DFT results

transition-state theory on HSE06-D3(BJ)//r2SCAN+rVV10 run on amorphous SiO₂ surface bearing 4.1 OH groups per nm², reaction O-H* + Ru(EtCp)2 → O-Ru(EtCp)* + EtCpH (Ru(EtCp)2 = bis(ethylcyclopentadienyl)ruthenium) at a full inhibitor layer of tris(dimethylamino)(methyl)silane (bound by SiMe(NMe2)3 + H* → SiC5H15N2* + C2H7N; 1.4 per nm²), 1.45 nm² surface unit cell, gas-phase pressure of 10 Pa (remark: not checked against measurements; one patch of a glass that a learned potential made; the slab has a lower form; with estimated vibrations) finished: base-10 logarithm of the product desorption rate constant in s⁻¹ at 250 °C = 8.6, log10 of the reaction probability at 250 °C = -25.5
rev-vdW-DF2//r2SCAN+rVV10 run on 4H-SiC(0001) surface with each outermost Si atom capped by a single H, reaction Si-H* + Hf(NEtMe)4 → Si-NEtMe* + HfH(NEtMe)3 (Hf(NEtMe)4 = tetrakis(ethylmethylamido)hafnium), 1.56 nm² supercell (remark: not checked against measurements; on the hexagonally stacked one of this polytype's two terraces) finished: reaction energy to the fully separated products, referenced to the separated reactants = 0.86 eV
rev-vdW-DF2//r2SCAN+rVV10 run on Rh(111) (clean surface), reaction Ru(EtCp)2 → Ru(EtCp)* + EtCp* (Ru(EtCp)2 = bis(ethylcyclopentadienyl)ruthenium) at a full inhibitor layer of aniline (bound by aniline → C6H6N* + ½ H2; 3.0 per nm²), 0.99 nm² supercell (remark: not checked against measurements; an unconfirmed saddle; its electronic state is in doubt; r2SCAN+rVV10's magnetism here may be an artefact; the inhibitors move aside, over an unknown barrier) finished: ΔE_TS (vs. separated reactants) = 3.04 eV, ΔE‡ shift of the TS level by the inhibitor (inhibited − uninhibited, best site on each) = 5.13 eV
RPBE//r2SCAN+rVV10 run on bare cubic TaN(100), distorted, reaction Hf(NMe2)4 → C8H23HfN4* + H* (by C-H scission, with the H going to the surface's N; Hf(NMe2)4 = tetrakis(dimethylamido)hafnium), 1.54 nm² supercell (remark: not checked against measurements; a structure isn't fully relaxed; its electronic state is in doubt; the ideal slab's distortion is peculiar to this cell) finished: ΔE_rxn (separated reactants → adsorbed products) = 1.10 eV
r2SCAN+rVV10 run on clean TiN(100) surface, reaction MoO2Cl2 → MoO2Cl* + Cl* at a full inhibitor layer of isopropanol (bound by iPrOH → C3H7O* + ½ H2; 5.0 per nm²), 1.78 nm² supercell (remark: not checked against measurements; the top may be a constrained point on the way into the layer) finished: ΔE_TS (vs. separated reactants) = -0.28 eV, ΔE‡ shift of the TS level by the inhibitor (inhibited − uninhibited, best site on each) = 3.67 eV
transition-state theory on r2SCAN+rVV10 run on bare Ru(0001), H2O adsorbed on a full inhibitor layer of pivalic acid (bound by tBuCOOH → C5H9O2* + ½ H2; 3.8 per nm²), 1.57 nm² cell, gas at 10 Pa (remark: this method missed its lab check on layers' densities and losses) finished: log₁₀ of the equilibrium fractional surface coverage of the undissociated molecule at 250 °C, reactions excluded = -2.5
r2SCAN+rVV10 run on amorphous Al₂O₃ surface bearing 7.2 OH groups per nm², reaction O-[C5H10F3Si]* + MoCl5 → O-MoCl4* + [C5H10F3Si]Cl at a full inhibitor layer of (dimethylamino)dimethyl(3,3,3-trifluoropropyl)silane (bound by SiMe2(C2H4CF3)(NMe2) + H* → SiC5H10F3* + C2H7N; 1.8 per nm²), 1.11 nm² supercell (remark: an unconfirmed saddle; one patch of a glass that a learned potential made; other bonds change too; the slab has a lower form) finished: reacting Si–Cl bond distance at the saddle point = 4.77 Å, reacting Mo–O bond distance at the saddle point = 3.43 Å, reacting Si–O bond distance at the saddle point = 1.66 Å, reacting Mo–Cl bond distance at the saddle point = 2.30 Å
transition-state theory on optB88-vdW//r2SCAN+rVV10 run on Cu(111) (clean surface), (2,4-dimethylpentadienyl)(ethylcyclopentadienyl)ruthenium adsorbed on a full inhibitor layer of 3-hexyne (bound by hexyne → C6H9* + ½ H2; 2.7 per nm²), less one molecule per cell,, 1.48 nm² supercell (remark: not checked against measurements; with estimated vibrations) finished: Arrhenius desorption activation energy of the intact molecule at 250 °C = 1.00 eV, log10 k_des (k_des in s⁻¹) for desorption of the intact molecule at 150 °C = 7.0, log10 k_des (k_des in s⁻¹) for desorption of the intact molecule at 250 °C = 9.3, log10 k_des (k_des in s⁻¹) for desorption of the intact molecule at 350 °C = 10.8
r2SCAN+rVV10 run on Co native oxide surface model: wurtzite CoO(0001), 5.7 OH/nm², all bridging, reaction Ru(tmm)(CO)3 → C7H5O3Ru* + H* (by C-H scission, and then H2O leaves to the gas; Ru(tmm)(CO)3 = tricarbonyl(trimethylenemethane)ruthenium) at a full inhibitor layer of ethanol (bound by EtOH + OH* → C2H5O* + H2O; 5.7 per nm²), less one molecule per cell,, 1.40 nm² supercell (remark: not checked against measurements; other bonds change too; the inhibitors move aside, over an unknown barrier) finished: ΔE_rxn (separated reactants → adsorbed products) = 0.69 eV, reaction energy to the fully separated products, referenced to the separated reactants = 2.01 eV
transition-state theory on optB88-vdW//r2SCAN+rVV10 run on W(110) (clean surface), reaction C5H7N2* + H2 → IMe + H* at a full inhibitor layer of 1,3-dimethylimidazol-2-ylidene (bound by IMe → C5H7N2* + ½ H2; 3.4 per nm²), 1.48 nm² surface unit cell, gas-phase pressure of 10 Pa (remark: r2SCAN+rVV10 missed its lab check on layers' densities and losses; the loss may only thin the layer; the saddle may be that of another motion) finished: log10 of the site-normalised net rate (s⁻¹) at 150 °C, parallel reactions not considered = -10.8, log10 of the site-normalised net rate (s⁻¹) at 250 °C, parallel reactions not considered = -7.0, log10 of the site-normalised net rate (s⁻¹) at 350 °C, parallel reactions not considered = -4.5, log10 of the site-normalised net rate (s⁻¹) at 450 °C, parallel reactions not considered = -2.7
r2SCAN+rVV10 run on amorphous WO3 with 4.1 OH per nm² (a model of tungsten's native oxide), carrying the product of O-H* + Ru(EtCp)(dmpd) → O-Ru(EtCp)* + Hdmpd, reaction Ru(EtCp)* + H2 → RuH* + EtCpH, 1.46 nm² supercell (remark: a structure isn't fully relaxed; one patch of a glass that a learned potential made; the precursor's own reaction is doubtful) finished: interatomic distance across the newly formed Ru–H bond in the relaxed product = 1.55 Å
transition-state theory on rev-vdW-DF2//r2SCAN+rVV10 run on bare Mo(110), reaction Si(OH)(OtBu)3 → Si(OH)(OtBu)2* + OtBu* (Si(OH)(OtBu)3 = tris(tert-butoxy)(hydroxy)silane) at a full inhibitor layer of butanethiol (bound by BuSH → C4H9S* + ½ H2; 5.9 per nm²), 1.54 nm² cell, gas at 10 Pa (remark: not checked against measurements; a structure isn't fully relaxed; a surface atom is drawn up, over an unknown barrier; from a constrained structure, not a true saddle; the final products' energy is unknown; with estimated vibrations) finished: log10 of the site-normalised net rate (s⁻¹) at 150 °C, parallel reactions not considered = -120.5, log10 of the site-normalised net rate (s⁻¹) at 250 °C, parallel reactions not considered = -98.2, log10 of the site-normalised net rate (s⁻¹) at 350 °C, parallel reactions not considered = -83.1
transition-state theory on rev-vdW-DF2//r2SCAN+rVV10 run on amorphous HfO₂ surface bearing 6.7 OH groups per nm², reaction O-H* + Hf(NMe2)4 → O-Hf(NMe2)3* + HNMe2 (Hf(NMe2)4 = tetrakis(dimethylamido)hafnium) at a full inhibitor layer of 1-hexyne (bound by BuCCH + OH* → C6H9* + H2O; 5.0 per nm²), less one molecule per cell,, 1.19 nm² surface unit cell, gas-phase pressure of 10 Pa (remark: not checked against measurements; a surface atom is drawn up, over an unknown barrier; an unconfirmed saddle; one patch of a glass that a learned potential made; with estimated vibrations) finished: Arrhenius activation energy of the reaction from the adsorbed state at 250 °C = 1.73 eV, log10 of the rate constant from the adsorbed state in s⁻¹ at 250 °C = -6.8, log10(k_−1/s⁻¹) for the reverse step at 250 °C = 7.8, log10 of the reaction probability at 250 °C = -20.3
r2SCAN+rVV10 run on Co(0001) (clean surface), MoCl5 adsorbed on a full inhibitor layer of butanal (bound by butanal → C4H7O* + ½ H2; 6.1 per nm²), 1.47 nm² supercell (remark: not checked against measurements; the adsorbed precursor is ionized, so this holds only at about one per cell) finished: E_ads of the molecule (negative = bound) = -1.22 eV
transition-state theory on rev-vdW-DF2//r2SCAN+rVV10 run on hydroxylated m-ZrO₂(1̄11) with 4.5 bridging OH/nm², reaction O-H* + HfCl4 → O-HfCl3* + HCl at a full inhibitor layer of (dimethylamino)trimethylsilane (bound by SiMe3(NMe2) + H* → SiC3H9* + C2H7N; 3.0 per nm²), 1.33 nm² surface unit cell, gas-phase pressure of 10 Pa (remark: not checked against measurements; from a constrained structure, not a true saddle; the separated products may be too high; the top may be a constrained point on the way into the layer; with estimated vibrations) finished: log10 of the site-normalised net rate (s⁻¹) at 250 °C, parallel reactions not considered = -16.9, log10 of the site-normalised net rate (s⁻¹) at 350 °C, parallel reactions not considered = -13.9
RPBE//r2SCAN+rVV10 run on non-crystalline RuO₂ skin on Ru(0001) carrying 3.8 OH groups per nm² (native oxide of ruthenium, modelled), reaction O-H* + Ti(NMe2)4 → O-Ti(NMe2)3* + HNMe2 (Ti(NMe2)4 = tetrakis(dimethylamido)titanium), 1.57 nm² supercell (remark: r2SCAN+rVV10 missed its lab check on barriers; a structure isn't fully relaxed; includes a change of the surface's moments; includes a rearrangement of the surface; its electronic state is in doubt; one patch of a glass that a learned potential made) finished: activation barrier relative to the adsorbed state = 0.68 eV